1. monoclinic MnSO3F (P21/c, No. 14): PBE+U magnetization M 0.67 μ_B/atom
2. orthorhombic V3Zn (Pmm2, No. 25): DFT-PBEsol volume per atom 13.2 Å^3/atom
3. CdSiN2 (R3m), +0.5% biaxial strain in the (0001) plane: DFT-PBEsol volume per atom 12.2 Å^3/atom
4. trigonal Ti3Ta2NbC6 (P3m1, No. 156), (0001) plane strained biaxially by +2.4%: PET-MAD-S 1.6 (machine-learned potential) volume per atom 11.0 Å^3/atom